DFT results

Calculations on the (010) face of TaTi (#65) (8.0 Å film) with PBEsol yield a surface energy of 1.66 J/m2. Calculations on the (100) surface of RhPt2B (Pmmn) (4.2 Å film) with HSE06 (remark: doubtful: it includes the strain energy of another functional's geometry) yield a surface energy of 2.27 J/m2. With AM05, we obtain for the (110) face of Ni₄PdSc₅ (#123) (4.5 Å film) (remark: doubtful: it includes the strain energy of another functional's geometry) a surface energy of 1.48 J/m2. With r²SCAN, we obtain for the (110) surface of RuCo4Ni3 (Pmm2) (10.1 Å film) (remark: doubtful) a surface energy of 2.17 J/m2. With r²SCAN+SOC, we obtain for the (112̄0) face of CdMg₂Te₄Zn (#160) (11.2 Å film) (remark: doubtful: it includes the strain energy of another functional's geometry) a surface energy of 0.32 J/m2. Calculations on the (112̄0) face of FrH₃K₂ (#164) (8.3 Å film) with PBEsol yield a surface energy of 0.24 J/m2. Calculations on the (001) face of Hf₄N₄Ta (#87) (6.8 Å film) with WC (remark: doubtful: it includes the strain energy of another functional's geometry) yield a surface energy of 2.01 J/m2. With PBEsol, we obtain for the (110) face of Co₂GaNb (#225) (8.3 Å film) a surface energy of 2.22 J/m2. Calculations on the (110) face of tantalum nitride (TaN) (#109) (17.4 Å film) with PBEsol yield a surface energy of 3.31 J/m2. Calculations on the (100) face of H₂KN (#18) (9.2 Å film) with PET-OMAD-S (machine-learned potential) yield a surface energy of 0.17 J/m2. With PET-OMat-S (machine-learned potential), we obtain for the (11-20) surface of Mg4ZnSe5 (R3m) (8.3 Å film) a surface energy of 0.40 J/m2. With HISS, we obtain for the (010) surface of Cs2AgCuO4 (Amm2) (5.2 Å film) (remark: doubtful: it includes the strain energy of another functional's geometry) a surface energy of 0.12 J/m2. With HSE06, we obtain for the (112̄0) face of Hf₂InN (#160) (8.0 Å film) (remark: doubtful: it includes the strain energy of another functional's geometry) a surface energy of 1.85 J/m2. Calculations on the (112̄0) face of AlGa₂InO₆ (#148) (10.3 Å film) with LDA (remark: doubtful: it includes the strain energy of another functional's geometry) yield a surface energy of 1.77 J/m2. With LDA, we obtain for the (100) face of AlBN₂ (#115) (9.8 Å film) (remark: doubtful: it includes the strain energy of another functional's geometry) a surface energy of 2.49 J/m2. With r²SCAN+rVV10, we obtain for the (110) face of barium pyrovanadate (Ba₂V₂O₇) (#12) (18.5 Å film) (remark: doubtful: the cells may differ in a second way, such as a distortion that only some of them made, so their differences needn't come from the stated change) a surface energy of 0.50 J/m2. Calculations on the (112̄0) face of Ir₂O₆Y (#162) (5.2 Å film) with PBEsol (remark: not the ground state; doubtful) yield a surface energy of 1.37 J/m2. Calculations on the (010) surface of ZrNbNiP (P21/m) (7.1 Å film) with HSE06 (remark: doubtful: it includes the strain energy of another functional's geometry) yield a surface energy of 2.45 J/m2. With PET-OMat-S (machine-learned potential), we obtain for the (101) face of GaNiZr₄ (#124) (4.1 Å film) a surface energy of 1.62 J/m2. Calculations on the (10-10) surface of Ca3Pd2Ga3Ge (P-62m) (6.3 Å film) with HSE12 (remark: doubtful: it includes the strain energy of another functional's geometry) yield a surface energy of 0.91 J/m2. With HISS, we obtain for the (001) face of BaHfSe₃ (#63) (10.4 Å film) (remark: doubtful: it includes the strain energy of another functional's geometry) a surface energy of 0.37 J/m2. Calculations on the (100) face of NaORb (#129) (8.1 Å film) with r²SCAN yield a surface energy of 0.44 J/m2. Calculations on the (100) face of iridium monoboride (IrB) (#63) (4.0 Å film) with HSE06 (remark: doubtful: it includes the strain energy of another functional's geometry) yield a surface energy of 2.74 J/m2. With PET-MAD-S 1.6 (machine-learned potential), we obtain for the (110) face of Ir₂MgSc₃ (#123) (8.8 Å film) a surface energy of 1.43 J/m2.